Calculated properties

transition-state theory on r2SCAN+rVV10 (no better than guessing on published processes) gives the initial uptake of bis(ethylcyclopentadienyl)ruthenium after the inhibitor 3-hexyne (100 Pa; a full layer wherever it stays) on pristine Co(0001) against a methylated amorphous SiO2 model of SiOCH bearing 2.8 Si-CH3 and 1.4 OH groups per nm² (precursor pressure at the surface 10 Pa) (remark: this method missed its lab check on sticking probabilities; first steps on ideal surfaces, not a film's selectivity; one patch of a glass that a learned potential made; the slab may have a lower form; this approach missed its lab check on selectivity; uptake on Co(0001) is rough; uptake on SiOCH may be too high) a log10 of the uptake rate ratio of Co(0001) to SiOCH at 250 °C of 0.0 and a log10 of the uptake rate ratio of Co(0001) to SiOCH at 350 °C of -0.9.